ωB97M-V//ωB97X-D3(BJ) predicts that the dissociation of gaseous AsH₂(SiH₃)⁻ into AsH₂ and SiH₃⁻ (remark: not checked against measurements; the ion is at best metastable) has a dissociation energy at 0 K of 0.87 eV.
ωB97X-D3(BJ) gives gaseous ZnEt2(OH2) (name: aquadiethylzinc) a zero-point energy of 4.172 eV.
CCSD(T)//ωB97X-D3(BJ) predicts that the gas-phase electron–GeCl₃ collision process yielding the GeCl₂⁺ fragment ion, a neutral Cl atom and 2 free electrons (remark: not checked against measurements) has a thermochemical threshold energy at 0 K of 12.04 eV.
RPBE gives a regular Si-Si bond near the SiO₂/Si₀.₇₅Ge₀.₂₅(001) interface with Si₀.₇₅Ge₀.₂₅ strained to Si (1.6 Å into the Si0.75Ge0.25 from interface 1, total charge 0, reaction: Si-Si + H2 → Si-H + H-Si) (remark: one path at one site in one model; not checked against measurements) a reverse barrier of 1.37 eV.